transition-state theory on ωB97M-V//PBE0-D3(BJ) predicts that the gas-phase reaction Ta(NMe2)5 + HF → TaF(NMe2)4 + HNMe2 (remark: not checked against measurements; the reactants first form a complex; the barrier from the reactants' complex may be much higher) has a log10 of the effective first-order rate constant in s⁻¹ for 100 Pa of coreactant at 200 °C of 6.7, a log10 of the effective first-order rate constant in s⁻¹ for 100 Pa of coreactant at 300 °C of 6.0 and a log10 of the effective first-order rate constant in s⁻¹ for 100 Pa of coreactant at 400 °C of 5.5.

ωB97M-V//r2SCAN+rVV10 predicts that the ligand transfer F* + Si(CH3)4 → CH3* + SiF(CH3)3, which hands CH3 to a top Al atom (originally bonded to 4 F and 2 O) on amorphous AlOF (1.39 nm² cell) (remark: not checked against measurements; one site of one small amorphous model; the ligand ends on another atom; the starting site has a lower form) has a ΔE (separated reactants → separated products) of 0.58 eV and a desorption energy of the product molecule of 0.27 eV.

ωB97M-V//ωB97X-D3(BJ) gives gaseous HCOOH (name: formic acid) a cation energy change on optimisation from the neutral molecule's geometry of -0.26 eV.

r2SCAN+rVV10//rev-vdW-DF2 predicts that MoOCl4 adsorbed on Mo(110) precovered with 10.7 O per nm² (1.12 nm² cell) (remark: the same calculation in rev-vdW-DF2 missed its lab check on clean surfaces; the layer rearranges into a higher form than its reference, and a lower one may exist; a pose with a barely broken bond is lower; an adsorbed state may be short-lived; it may split as it lands; the layer has a lower arrangement that the search missed) has an adsorption energy E_ads (negative = bound) of -3.69 eV and an adsorption energy difference from the bare surface (positive if weaker) of 3.10 eV.

rev-vdW-DF2 predicts that CH3CH adsorbed on the Al-terminated θ-CuAl2(001) surface (remark: this method missed its lab check) has a formation energy relative to CH4(g) and H2(g) of 1.03 eV.

harmonic transition-state theory on r2SCAN+rVV10//rev-vdW-DF2 predicts that the reaction CH2CH* → CH2C* + H* on Ru/Si-terminated CsCl-type RuSi(110) (remark: the same calculation in rev-vdW-DF2 missed its lab check on barriers) has a lg(k_fwd/s⁻¹) at 200 °C of 10.8, a lg(k_fwd/s⁻¹) at 300 °C of 11.2, a lg(k_fwd/s⁻¹) at 400 °C of 11.5 and a log10 of the backward rate constant in site⁻¹ s⁻¹ at 300 °C and unit coverages of 10.9.

r2SCAN+rVV10 on rescaled r2SCAN geometries predicts that C at an interstitial site (C_i) in RuAl (ruthenium aluminide) (Pm-3m) (most stable position, C coordination: 2 Al + 4 Ru, C precursor: CH4, by-product: H2) (remark: not checked against measurements) has a solution energy without ZPE correction of 2.42 eV and a solution energy including r2SCAN zero-point energy of 1.87 eV.

scalar-relativistic r2SCAN gives a neutral Cr atom interacting with a neutral Ni atom in vacuum (most stable electronic state found, plus sign indicates excess positive charge on the Ni side) a dipole at 1.2 Å internuclear separation of -2.74 D, a dipole at 1.3 Å internuclear separation of -2.65 D, a dipole at 1.4 Å internuclear separation of -2.38 D, a dipole at 1.5 Å internuclear separation of -1.88 D, a dipole at 1.6 Å internuclear separation of -1.57 D and a dipole at 1.8 Å internuclear separation of -1.31 D.